DFT results

amorphous InGaZnO4 of low density (5.24 g/cm³), O atom (bonded to 2 In and 1 Ga; 2.58 Å from the defect) at interstitial H (charge -1; as H on metal; nearest metals Ga at 1.6 Å, In at 2.0 Å, Ga at 2.9 Å, Ga at 3.1 Å and Ga at 3.1 Å) | DFT-r2SCAN (remark: not checked against measurements; a learned potential made the glass; usually not the lowest form at this charge; without the cell's charged background, about 0.2 eV higher per unit of positive charge; with the core hole its sign may differ) | initial-state O 1s binding energy relative to the average for oxygen in the defect-free film: -0.35 eV | initial-state oxygen 1s core-electron binding energy minus that of the same atom without the defect: -0.34 eV